Relaxed structures from a DFT study of an N vacancy near the interface of pseudomorphic Al0.5Ga0.5N on GaN(0001)

They can include metastable forms and reference structures, such as a clean host or a free molecule. Learned potentials proposed many of the starting structures, and made any amorphous part.

A periodic cell (Al80Ga240N319, charge +2, net moment 1 μB), relaxed in HSE06:
639
Lattice="12.7344 11.0283 0 -12.7344 11.0283 0 0 0 25.6158" pbc="T T T"
N 0.003 1.839 0.729
N -4.777 4.594 0.681
N -1.59 4.596 0.729
N 1.589 4.593 0.687
N 4.776 4.596 0.73
N -6.37 7.352 0.682
N -3.182 7.353 0.726
N -0.002 7.35 0.682
N 3.185 7.353 0.727
N 6.364 7.351 0.682
N -11.141 10.113 0.729
N -7.962 10.109 0.687
N -4.775 10.111 0.727
N -1.595 10.108 0.68
N 1.593 10.111 0.725
N 4.773 10.108 0.68
N 7.961 10.111 0.727
N 11.141 10.109 0.687
N -9.555 12.865 0.685
N -6.367 12.868 0.73
N -3.187 12.866 0.681
N 0.001 12.868 0.724
N 3.181 12.866 0.68
N 6.369 12.868 0.725
N 9.55 12.865 0.684
N -4.779 15.622 0.682
N -1.591 15.626 0.726
N 1.589 15.624 0.681
N 4.777 15.626 0.725
N -3.182 18.382 0.727
N -0.002 18.381 0.684
N 3.185 18.383 0.729
Ga -3.19 3.674 1.341
Ga 3.178 3.674 1.345
Ga -4.781 6.431 1.338
Ga 1.586 6.433 1.341
Ga -6.371 9.187 1.342
Ga -0.005 9.188 1.337
Ga 6.361 9.188 1.337
Ga -7.964 11.945 1.345
Ga -1.597 11.945 1.336
Ga 4.769 11.945 1.336
Ga 11.136 11.945 1.345
Ga 1.596 11.951 1.349
Ga -3.189 14.702 1.338
Ga 0.005 14.707 1.35
Ga 3.178 14.701 1.337
Ga -4.781 17.459 1.339
Ga 1.586 17.458 1.341
Ga -0.006 20.215 1.345
Ga 0.004 3.68 1.358
Ga -1.587 6.438 1.353
Ga 4.78 6.438 1.354
Ga -9.546 9.193 1.358
Ga -3.178 9.194 1.351
Ga 3.188 9.195 1.35
Ga 9.553 9.193 1.355
Ga -11.138 11.951 1.361
Ga -4.769 11.95 1.354
Ga 7.962 11.95 1.353
Ga -6.361 14.708 1.356
Ga 6.371 14.708 1.351
Ga -1.588 17.464 1.353
Ga 4.781 17.464 1.353
N -3.186 3.675 3.299
N 0.001 3.676 3.309
N 3.181 3.674 3.301
N -4.778 6.433 3.296
N -1.591 6.434 3.306
N 1.589 6.431 3.299
N 4.776 6.434 3.306
N -9.551 9.193 3.309
N -6.371 9.19 3.299
N -3.183 9.191 3.304
N -0.003 9.189 3.295
N 3.185 9.191 3.304
N 6.365 9.189 3.296
N 9.552 9.192 3.307
N -11.142 11.949 3.311
N -7.963 11.947 3.301
N -4.775 11.949 3.306
N -1.595 11.946 3.295
N 1.593 11.949 3.302
N 4.773 11.947 3.295
N 7.961 11.949 3.305
N 11.141 11.947 3.301
N -6.367 14.705 3.308
N -3.186 14.704 3.296
N 0.001 14.706 3.303
N 3.181 14.704 3.295
N 6.368 14.706 3.304
N -4.778 17.461 3.297
N -1.59 17.463 3.306
N 1.589 17.461 3.299
N 4.776 17.463 3.305
N -0.002 20.219 3.301
Ga -0.002 1.838 3.94
Ga -4.776 4.596 3.936
Ga -1.594 4.595 3.936
Ga 1.592 4.596 3.941
Ga 4.774 4.595 3.937
Ga -6.367 7.353 3.937
Ga -3.186 7.352 3.933
Ga 0 7.354 3.937
Ga 3.182 7.353 3.934
Ga 6.367 7.353 3.936
Ga -11.144 10.109 3.94
Ga -7.959 10.11 3.941
Ga -4.776 10.109 3.934
Ga -1.591 10.11 3.935
Ga 1.59 10.109 3.931
Ga 4.775 10.111 3.935
Ga 7.956 10.109 3.933
Ga 11.142 10.11 3.941
Ga -9.55 12.867 3.943
Ga -6.368 12.866 3.936
Ga -3.183 12.867 3.936
Ga -0.002 12.866 3.931
Ga 3.183 12.867 3.934
Ga 6.365 12.866 3.932
Ga 9.55 12.867 3.939
Ga -4.774 15.624 3.937
Ga -1.593 15.622 3.932
Ga 1.592 15.623 3.936
Ga 4.773 15.623 3.932
Ga -3.186 18.38 3.934
Ga 0 18.381 3.939
Ga 3.182 18.38 3.936
N -0.001 1.838 5.899
N -4.776 4.596 5.894
N -1.593 4.595 5.895
N 1.591 4.595 5.899
N 4.773 4.595 5.895
N -6.368 7.352 5.894
N -3.185 7.352 5.892
N -0.001 7.353 5.894
N 3.182 7.352 5.892
N 6.366 7.352 5.893
N -11.144 10.11 5.899
N -7.961 10.11 5.899
N -4.777 10.109 5.893
N -1.593 10.11 5.892
N 1.59 10.109 5.89
N 4.774 10.11 5.892
N 7.957 10.109 5.892
N 11.142 10.11 5.899
N -9.552 12.866 5.901
N -6.369 12.866 5.895
N -3.184 12.867 5.893
N -0.002 12.866 5.89
N 3.183 12.867 5.891
N 6.366 12.866 5.891
N 9.551 12.866 5.897
N -4.776 15.624 5.894
N -1.593 15.623 5.891
N 1.591 15.624 5.893
N 4.774 15.623 5.891
N -3.185 18.38 5.892
N -0.001 18.382 5.897
N 3.182 18.381 5.895
Ga -3.186 3.677 6.525
Ga -0.002 3.676 6.529
Ga 3.183 3.676 6.53
Ga -4.776 6.434 6.524
Ga -1.593 6.434 6.524
Ga 1.591 6.435 6.525
Ga 4.774 6.434 6.525
Ga -9.553 9.19 6.529
Ga -6.367 9.19 6.525
Ga -3.184 9.19 6.524
Ga -0.001 9.191 6.524
Ga 3.182 9.191 6.523
Ga 6.365 9.191 6.524
Ga 9.548 9.189 6.524
Ga -11.144 11.947 6.532
Ga -7.96 11.948 6.53
Ga -4.776 11.947 6.524
Ga -1.592 11.948 6.523
Ga 1.59 11.947 6.523
Ga 4.774 11.948 6.523
Ga 7.956 11.947 6.524
Ga 11.141 11.948 6.529
Ga -6.368 14.705 6.525
Ga -3.184 14.704 6.524
Ga -0.001 14.703 6.523
Ga 3.183 14.704 6.523
Ga 6.365 14.704 6.524
Ga -4.777 17.462 6.524
Ga -1.594 17.46 6.524
Ga 1.591 17.46 6.525
Ga 4.774 17.46 6.524
Ga -0.001 20.218 6.529
N -3.186 3.677 8.484
N -0.002 3.674 8.494
N 3.183 3.674 8.492
N -4.777 6.433 8.483
N -1.594 6.434 8.486
N 1.59 6.434 8.484
N 4.773 6.434 8.486
N -9.554 9.191 8.494
N -6.368 9.19 8.485
N -3.185 9.19 8.485
N -0.001 9.191 8.482
N 3.182 9.191 8.484
N 6.365 9.19 8.482
N 9.548 9.19 8.486
N -11.144 11.947 8.499
N -7.962 11.949 8.492
N -4.777 11.947 8.486
N -1.593 11.947 8.482
N 1.59 11.947 8.483
N 4.774 11.947 8.482
N 7.956 11.947 8.485
N 11.142 11.949 8.492
N -6.368 14.705 8.487
N -3.185 14.704 8.482
N -0.002 14.704 8.484
N 3.182 14.704 8.482
N 6.365 14.704 8.485
N -4.777 17.461 8.483
N -1.594 17.46 8.485
N 1.591 17.46 8.484
N 4.774 17.461 8.486
N 0 20.219 8.492
Ga -0.003 1.837 9.123
Ga -4.778 4.596 9.112
Ga -1.597 4.597 9.114
Ga 1.592 4.599 9.112
Ga 4.776 4.597 9.115
Ga -6.367 7.352 9.113
Ga -3.187 7.353 9.115
Ga -0.001 7.355 9.112
Ga 3.181 7.354 9.115
Ga 6.367 7.354 9.112
Ga -11.145 10.109 9.123
Ga -7.957 10.108 9.112
Ga -4.776 10.108 9.115
Ga -1.592 10.11 9.112
Ga 1.589 10.109 9.114
Ga 4.774 10.111 9.112
Ga 7.954 10.109 9.114
Ga 11.139 10.108 9.111
Ga -9.551 12.867 9.121
Ga -6.366 12.867 9.115
Ga -3.182 12.867 9.112
Ga -0.002 12.865 9.114
Ga 3.183 12.866 9.112
Ga 6.362 12.866 9.114
Ga 9.546 12.868 9.111
Ga -4.774 15.624 9.112
Ga -1.594 15.621 9.114
Ga 1.591 15.621 9.112
Ga 4.772 15.621 9.114
Ga -3.187 18.378 9.114
Ga -0.001 18.376 9.111
Ga 3.181 18.375 9.114
N -0.002 1.835 11.101
N -4.776 4.597 11.073
N -1.599 4.596 11.079
N 1.593 4.6 11.075
N 4.774 4.596 11.079
N -6.367 7.352 11.073
N -3.189 7.352 11.078
N 0 7.354 11.073
N 3.18 7.352 11.078
N 6.368 7.354 11.072
N -11.147 10.11 11.101
N -7.955 10.109 11.075
N -4.779 10.108 11.079
N -1.591 10.111 11.072
N 1.588 10.108 11.077
N 4.775 10.111 11.071
N 7.953 10.108 11.078
N 11.139 10.108 11.073
N -9.553 12.866 11.096
N -6.368 12.866 11.079
N -3.182 12.867 11.072
N -0.004 12.864 11.077
N 3.183 12.867 11.071
N 6.361 12.865 11.077
N 9.547 12.869 11.072
N -4.774 15.624 11.073
N -1.596 15.62 11.077
N 1.592 15.623 11.072
N 4.771 15.62 11.078
N -3.188 18.377 11.078
N 0 18.377 11.072
N 3.18 18.375 11.078
Ga -3.191 3.677 11.709
Ga -0.003 3.69 11.691
Ga 3.182 3.686 11.704
Ga -4.779 6.431 11.711
Ga -1.593 6.439 11.699
Ga 1.588 6.439 11.71
Ga 4.777 6.439 11.698
Ga -9.541 9.182 11.691
Ga -6.365 9.186 11.71
Ga -3.181 9.192 11.7
Ga -0.004 9.191 11.711
Ga 3.183 9.194 11.7
Ga 6.361 9.19 11.71
Ga 9.544 9.187 11.698
Ga -11.142 11.948 11.714
Ga -7.952 11.943 11.704
Ga -4.77 11.948 11.698
Ga -1.594 11.946 11.711
Ga 1.592 11.948 11.7
Ga 4.769 11.946 11.71
Ga 7.953 11.948 11.698
Ga 11.126 11.942 11.699
Ga -6.363 14.707 11.699
Ga -3.186 14.701 11.71
Ga 0 14.703 11.7
Ga 3.179 14.701 11.711
Ga 6.366 14.704 11.7
Ga -4.78 17.459 11.71
Ga -1.595 17.457 11.698
Ga 1.588 17.455 11.709
Ga 4.778 17.458 11.699
Ga -0.014 20.208 11.699
N -3.216 3.66 13.683
N 0.026 3.707 13.656
N 3.156 3.67 13.681
N -4.806 6.416 13.682
N 1.56 6.419 13.683
N -1.563 6.455 13.659
N 4.805 6.455 13.658
N -9.512 9.198 13.656
N -6.396 9.171 13.683
N -3.153 9.209 13.658
N -0.031 9.174 13.681
N 3.212 9.209 13.657
N 6.334 9.174 13.681
N 9.575 9.206 13.658
N -7.979 11.928 13.681
N -1.621 11.929 13.681
N 4.742 11.93 13.681
N 11.096 11.926 13.678
N -11.115 11.964 13.738
N -4.742 11.964 13.658
N 1.621 11.965 13.657
N 7.982 11.964 13.657
N -6.336 14.723 13.659
N -3.215 14.685 13.681
N 0.029 14.721 13.658
N 3.152 14.686 13.681
N 6.396 14.721 13.658
N -4.808 17.444 13.681
N 1.56 17.442 13.683
N -1.566 17.475 13.658
N 4.807 17.476 13.659
N -0.043 20.19 13.678
Ga -0.05 1.866 14.217
Ga -11.144 10.053 14.217
Al -9.512 12.89 14.219
Al -4.782 4.596 14.258
Ga -1.602 4.609 14.27
Al 1.591 4.605 14.254
Ga 4.787 4.609 14.268
Al -6.367 7.349 14.258
Ga -3.184 7.357 14.271
Al -0.003 7.357 14.258
Ga 3.185 7.359 14.271
Al 6.366 7.355 14.258
Al -7.952 10.105 14.254
Ga -4.77 10.11 14.271
Al -1.592 10.11 14.259
Ga 1.592 10.113 14.272
Al 4.771 10.11 14.259
Ga 7.954 10.11 14.27
Al 11.129 10.102 14.252
Ga -6.35 12.871 14.268
Al -3.18 12.865 14.258
Ga 0.002 12.866 14.272
Al 3.18 12.865 14.259
Ga 6.362 12.868 14.271
Al 9.531 12.869 14.255
Al -4.773 15.624 14.258
Ga -1.591 15.619 14.271
Al 1.589 15.617 14.259
Ga 4.776 15.62 14.272
Ga -3.186 18.378 14.27
Al -0.008 18.363 14.255
Ga 3.189 18.366 14.27
N 0.01 1.859 16.224
N -4.809 4.577 16.158
N -1.563 4.611 16.235
N 1.56 4.574 16.159
N 4.805 4.614 16.234
N -6.401 7.334 16.158
N -0.033 7.333 16.158
N 6.335 7.335 16.157
N -3.156 7.369 16.233
N 3.211 7.369 16.233
N -11.12 10.108 16.224
N -7.994 10.093 16.159
N -4.748 10.125 16.233
N -1.625 10.09 16.158
N 1.619 10.126 16.233
N 4.741 10.091 16.158
N 7.986 10.127 16.232
N 11.108 10.09 16.156
N -3.214 12.848 16.157
N 3.149 12.848 16.158
N 9.514 12.848 16.158
N -9.564 12.859 16.152
N -6.336 12.884 16.234
N 0.028 12.883 16.233
N 6.392 12.884 16.232
N -4.807 15.605 16.158
N -1.564 15.638 16.232
N 1.558 15.605 16.158
N 4.802 15.64 16.233
N -3.156 18.397 16.233
N -0.035 18.36 16.158
N 3.211 18.399 16.235
Al -11.148 11.945 16.35
Ga -3.199 3.675 16.796
Al 0.004 3.691 16.782
Ga 3.178 3.693 16.784
Ga -4.784 6.428 16.799
Al -1.588 6.442 16.791
Ga 1.582 6.439 16.798
Al 4.782 6.446 16.79
Al -9.537 9.187 16.782
Ga -6.368 9.18 16.798
Al -3.176 9.194 16.795
Ga -0.009 9.189 16.8
Al 3.187 9.197 16.795
Ga 6.354 9.187 16.799
Al 9.544 9.188 16.793
Ga -7.947 11.935 16.784
Al -4.761 11.948 16.79
Ga -1.598 11.942 16.799
Ga 4.762 11.942 16.799
Al 7.953 11.949 16.792
Ga 11.111 11.934 16.783
Al 1.596 11.951 16.796
Al -6.356 14.711 16.791
Ga -3.191 14.697 16.799
Al 0.004 14.705 16.795
Ga 3.174 14.696 16.8
Al 6.369 14.707 16.795
Ga 1.582 17.449 16.796
Ga -4.787 17.457 16.798
Al -1.594 17.457 16.792
Al 4.783 17.461 16.791
Ga -0.029 20.199 16.783
N 0.042 3.687 18.685
N -1.556 6.454 18.689
N 4.809 6.463 18.688
N -9.521 9.223 18.685
N -3.15 9.21 18.691
N 3.216 9.21 18.691
N 9.584 9.211 18.69
N -4.733 11.963 18.688
N 1.625 11.967 18.691
N 7.986 11.965 18.688
N -6.332 14.725 18.691
N 0.033 14.725 18.691
N 6.401 14.724 18.691
N -1.565 17.478 18.688
N 4.811 17.483 18.689
N -3.215 3.657 18.76
N 3.156 3.666 18.752
N -4.807 6.416 18.76
N 1.56 6.409 18.76
N -6.404 9.175 18.76
N -0.031 9.171 18.76
N 6.334 9.175 18.759
N -7.981 11.929 18.752
N -1.621 11.928 18.76
N 4.741 11.929 18.76
N 11.101 11.924 18.75
N -3.216 14.684 18.76
N 3.152 14.688 18.76
N -4.809 17.445 18.76
N 1.559 17.446 18.76
N -0.042 20.196 18.75
Al -4.788 4.596 19.331
Ga -1.608 4.625 19.336
Al 1.588 4.603 19.341
Ga 4.816 4.639 19.336
Al -6.37 7.349 19.332
Ga -3.178 7.362 19.333
Al -0.004 7.354 19.332
Ga 3.189 7.366 19.333
Al 6.365 7.358 19.331
Al -7.955 10.104 19.34
Ga -4.762 10.11 19.333
Al -1.595 10.106 19.331
Ga 1.599 10.117 19.332
Al 4.766 10.108 19.331
Ga 7.959 10.113 19.333
Al 11.12 10.098 19.339
Ga -6.309 12.881 19.336
Al -3.178 12.862 19.331
Ga 0.01 12.87 19.332
Al 3.175 12.863 19.331
Ga 6.364 12.872 19.332
Al 9.508 12.869 19.333
Al -4.772 15.625 19.332
Ga -1.585 15.62 19.332
Al 1.585 15.613 19.331
Ga 4.783 15.622 19.332
Al -0.02 18.343 19.333
Ga -3.181 18.383 19.333
Ga 3.2 18.352 19.336
Ga -0.162 1.929 19.394
Ga -11.145 9.924 19.394
Al -9.336 12.991 19.414
N -4.809 4.574 21.222
N 1.558 4.574 21.224
N -6.403 7.333 21.222
N -0.035 7.331 21.222
N 6.332 7.332 21.222
N -7.994 10.091 21.224
N -1.627 10.089 21.222
N 4.74 10.09 21.222
N 11.106 10.089 21.223
N -9.583 12.848 21.225
N -3.219 12.847 21.222
N 3.148 12.848 21.223
N 9.518 12.845 21.221
N -4.812 15.603 21.222
N 1.556 15.607 21.222
N -0.036 18.364 21.221
N 0.03 1.855 21.291
N -1.559 4.611 21.29
N 4.804 4.612 21.29
N -3.153 7.369 21.291
N 3.213 7.369 21.292
N -11.114 10.128 21.291
N -4.746 10.127 21.292
N 1.622 10.127 21.292
N 7.989 10.128 21.291
N -6.338 12.883 21.29
N 0.03 12.885 21.292
N 6.397 12.885 21.291
N -1.562 15.642 21.291
N 4.805 15.643 21.291
N -3.154 18.398 21.291
N 3.213 18.403 21.289
Ga -3.199 3.673 21.87
Al 0.007 3.702 21.884
Ga 3.172 3.7 21.891
Ga -4.784 6.427 21.866
Al -1.587 6.442 21.869
Ga 1.581 6.44 21.869
Al 4.782 6.445 21.87
Al -9.526 9.184 21.884
Ga -6.368 9.179 21.87
Al -3.175 9.194 21.867
Ga -0.01 9.188 21.865
Al 3.188 9.197 21.866
Ga 6.353 9.186 21.866
Al 9.546 9.189 21.87
Ga -7.944 11.926 21.891
Al -4.762 11.948 21.87
Ga -1.599 11.941 21.865
Ga 4.762 11.942 21.865
Al 7.957 11.949 21.869
Ga 11.108 11.928 21.887
Al -11.136 11.952 21.867
Al 1.597 11.951 21.865
Al -6.357 14.711 21.872
Ga -3.193 14.698 21.866
Al 0.005 14.706 21.866
Ga 3.173 14.697 21.865
Al 6.371 14.708 21.866
Ga -4.787 17.456 21.867
Al -1.592 17.46 21.869
Ga 1.581 17.451 21.87
Al 4.785 17.461 21.869
Ga -0.035 20.2 21.887
N -11.107 11.969 23.749
N -3.217 3.656 23.821
N 0.036 3.695 23.763
N 3.149 3.656 23.828
N -4.81 6.414 23.821
N 1.558 6.412 23.822
N -1.557 6.452 23.759
N 4.81 6.452 23.76
N -9.517 9.214 23.763
N -6.403 9.172 23.822
N -3.149 9.211 23.759
N -0.034 9.17 23.82
N 3.219 9.21 23.759
N 6.334 9.171 23.821
N 9.587 9.212 23.76
N -7.994 11.928 23.827
N -1.626 11.928 23.82
N 4.742 11.928 23.82
N 11.11 11.928 23.826
N -4.742 11.968 23.76
N 1.627 11.968 23.758
N 7.996 11.969 23.759
N -6.333 14.725 23.761
N -3.218 14.686 23.821
N 0.035 14.726 23.758
N 3.149 14.687 23.82
N 6.402 14.726 23.758
N -4.809 17.443 23.821
N 1.558 17.445 23.821
N -1.556 17.484 23.759
N 4.809 17.484 23.759
N -0.033 20.202 23.826
Ga 0.006 1.842 24.403
Al -4.781 4.594 24.402
Ga -1.59 4.601 24.4
Al 1.587 4.598 24.412
Ga 4.786 4.603 24.402
Al -6.371 7.35 24.403
Ga -3.179 7.356 24.394
Al -0.005 7.352 24.403
Ga 3.189 7.358 24.395
Al 6.364 7.352 24.402
Ga -11.137 10.113 24.403
Al -7.96 10.105 24.412
Ga -4.768 10.113 24.396
Al -1.595 10.108 24.4
Ga 1.597 10.114 24.392
Al 4.771 10.108 24.4
Ga 7.962 10.113 24.395
Al 11.134 10.105 24.412
Al -9.555 12.865 24.41
Ga -6.356 12.873 24.402
Al -3.185 12.865 24.401
Ga 0.006 12.87 24.391
Al 3.179 12.864 24.399
Ga 6.37 12.87 24.393
Al 9.542 12.867 24.408
Al -4.777 15.623 24.403
Ga -1.586 15.626 24.393
Al 1.588 15.62 24.401
Ga 4.78 15.626 24.393
Ga -3.179 18.383 24.395
Al -0.004 18.374 24.408
Ga 3.189 18.38 24.399
